DFT results

initially bare Si(111), with adatoms and rest atoms (2×2), after adsorbing 3.9 Br per nm², 1.53 nm² cell | r2SCAN+rVV10 | mean QTAIM (Bader) atomic charge in the starting surface, surface Si subsequently bonded to 1 added Br 0.24 e | mean Bader charge of surface Si bonded to 1 added Br, after modification 0.63 e | initial mean bond distance to back-bonded Si neighbors, intact bonds, for surface Si that takes up 1 added Br 2.410 Å | average backbond length to Si after the modification for surface Si bound to 1 of the added Br (intact backbonds only) 2.437 Å
Si0.5Ge0.5(100)-(2×1):Cl surface (one Cl on each dimer atom) with 13.1 O per nm² then adsorbed, lateral cell area of 1.23 nm² | r2SCAN+rVV10 (remark: a rebuilt layer, which a real surface needn't reach; one random arrangement of the alloy) | mean QTAIM (Bader) atomic charge in the starting surface, surface Si subsequently bonded to 2 added O 0.56 e | mean Bader charge of surface Si bonded to 2 added O, after modification 2.19 e | average length of intact back bonds to Ge and Si before modification, for surface Si that bonds to 2 added O 2.388 Å | ⟨d⟩ after modification (intact back bonds to Ge and Si, surface Si with 2 added O) 2.405 Å
gold (111) surface, bare before adsorption, with 20.6 × 10¹⁴ Cl atoms/cm² adsorbed, lateral cell area of 0.87 nm² | r2SCAN+rVV10 (remark: a lower structure may exist; a rebuilt layer, which a real surface needn't reach) | mean QTAIM (Bader) atomic charge in the starting surface, surface Au subsequently bonded to 1 added Cl -0.01 e | mean Bader charge of surface Au bonded to 1 added Cl, after modification 0.13 e | initial mean bond distance to back-bonded Au neighbors, intact bonds, for surface Au that takes up 1 added Cl 2.904 Å | average backbond length to Au after the modification for surface Au bound to 1 of the added Cl (intact backbonds only) 2.892 Å
HBr-treated MoO3(010) (alpha phase, bare before treatment, 3.1 molecules adsorbed per nm²), lateral cell area of 1.29 nm² | r2SCAN+rVV10 (remark: a rebuilt layer, which a real surface needn't reach; the slab may be too thin) | mean Bader charge before the modification, lifted surface Mo bonded to 4 Br of the added atoms 2.80 e | final mean Bader charge on lifted surface Mo with 4 bonds to added Br 2.20 e
HF-adsorbed rutile GeO2(110) (surface density 0.9 HF nm⁻², no preadsorbed species), lateral cell area of 1.07 nm² | r2SCAN+rVV10 (remark: sensitive to the slab's thickness) | mean QTAIM (Bader) atomic charge in the starting surface, surface O subsequently bonded to 1 added H -1.23 e | mean Bader charge of surface O bonded to 1 added H, after modification -1.25 e | avg. O-Ge back bond length, surface before modification, intact bonds, surface O with 1 added H 1.787 Å | mean O–Ge back-bond length after modification, intact back bonds of surface O bonded to 1 added H 1.935 Å
initially clean ZrN(100) with 7.2 nm⁻² of N replaced, each by 3 F, lateral cell area of 0.84 nm² | r2SCAN+rVV10 (remark: a rebuilt layer, which a real surface needn't reach) | mean Bader charge before the modification, lifted surface Zr bonded to 5 F of the added atoms 1.99 e | final mean Bader charge on lifted surface Zr with 5 bonds to added F 2.72 e | mean d(Zr–N) of intact back bonds before modification (lifted surface Zr bearing 5 added F) 2.294 Å | avg. Zr–N backbond length, post-modification (intact bonds only, raised surface Zr with 5 added F attached) 2.187 Å
GaN(0001) with 75% of the surface Ga atoms terminated by NH2 and 25% by NH3, after adsorption of 7.6 HF/nm², lateral cell area of 1.05 nm² | r2SCAN+rVV10 (remark: the polar slab has an unscreened field) | mean Bader charge before the modification, lifted surface N bonded to 1 H of the added atoms -1.31 e | final mean Bader charge on lifted surface N with 1 bonds to added H -1.14 e
a rearranged form of amorphous Al2O3 with F, after adsorbing 7.2 HF per nm², 1.11 nm² cell | r2SCAN+rVV10 (remark: a rebuilt layer, which a real surface needn't reach; one patch of a glass that a learned potential made) | mean Bader charge before the modification, lifted surface Al bonded to 2 F of the added atoms 2.59 e | final mean Bader charge on lifted surface Al with 2 bonds to added F 2.62 e
initially clean In0.5Ga0.5As(110) after adsorption of 12.3 Cl atoms per nm², lateral cell area of 1.46 nm² | r2SCAN+rVV10 (remark: a rebuilt layer, which a real surface needn't reach; the alloy is an ordered stand-in) | mean QTAIM (Bader) atomic charge in the starting surface, surface In subsequently bonded to 1 added Cl 0.79 e | mean Bader charge of surface In bonded to 1 added Cl, after modification 1.01 e | avg. In-As back bond length, surface before modification, intact bonds, surface In with 1 added Cl 2.637 Å | mean In–As back-bond length after modification, intact back bonds of surface In bonded to 1 added Cl 2.689 Å
tungsten (100) surface, bare before adsorption, with 2.5 × 10¹⁴ F atoms/cm² adsorbed, lateral cell area of 0.80 nm² | r2SCAN+rVV10 (remark: r2SCAN+rVV10's magnetism here may be an artefact) | mean QTAIM (Bader) atomic charge in the starting surface, surface W subsequently bonded to 1 added F -0.11 e | mean Bader charge of surface W bonded to 1 added F, after modification 0.52 e | initial mean bond distance to back-bonded W neighbors, intact bonds, for surface W that takes up 1 added F 2.730 Å | average backbond length to W after the modification for surface W bound to 1 of the added F (intact backbonds only) 2.784 Å
silver (100) surface, bare before adsorption, with 0.8 × 10¹⁴ O atoms/cm² adsorbed, lateral cell area of 1.33 nm² | r2SCAN+rVV10 | mean QTAIM (Bader) atomic charge in the starting surface, surface Ag subsequently bonded to 1 added O -0.02 e | mean Bader charge of surface Ag bonded to 1 added O, after modification 0.18 e | initial mean bond distance to back-bonded Ag neighbors, intact bonds, for surface Ag that takes up 1 added O 2.870 Å | average backbond length to Ag after the modification for surface Ag bound to 1 of the added O (intact backbonds only) 2.905 Å
hydroxyl-covered MgO(111) with a starting bridging OH coverage of 13.1 nm⁻², after HCl adsorption to 4.4 nm⁻², lateral cell area of 0.92 nm² | r2SCAN+rVV10 (remark: a rebuilt layer, which a real surface needn't reach) | mean QTAIM (Bader) atomic charge in the starting surface, surface Mg subsequently bonded to 1 added Cl 1.75 e | mean Bader charge of surface Mg bonded to 1 added Cl, after modification 1.74 e | avg. Mg-O back bond length, surface before modification, intact bonds, surface Mg with 1 added Cl 2.067 Å | mean Mg–O back-bond length after modification, intact back bonds of surface Mg bonded to 1 added Cl 2.052 Å
initially clean InP(110) after adsorption of 2.0 O atoms per nm², lateral cell area of 1.47 nm² | r2SCAN+rVV10 (remark: a rebuilt layer, which a real surface needn't reach) | mean QTAIM (Bader) atomic charge in the starting surface, surface In subsequently bonded to 2 added O 0.87 e | mean Bader charge of surface In bonded to 2 added O, after modification 1.34 e | avg. In-P back bond length, surface before modification, intact bonds, surface In with 2 added O 2.514 Å | mean In–P back-bond length after modification, intact back bonds of surface In bonded to 2 added O 2.559 Å
Cl-covered CoSi2(111), Si-Co-Si trilayer terminated (12.8 Cl per nm², starting from the bare surface), lateral cell area of 1.10 nm² | r2SCAN+rVV10 (remark: a rebuilt layer, which a real surface needn't reach) | mean QTAIM (Bader) atomic charge in the starting surface, surface Si subsequently bonded to 1 added Cl 0.41 e | mean Bader charge of surface Si bonded to 1 added Cl, after modification 0.86 e | avg. Si-Co back bond length, surface before modification, intact bonds, surface Si with 1 added Cl 2.264 Å | mean Si–Co back-bond length after modification, intact back bonds of surface Si bonded to 1 added Cl 2.394 Å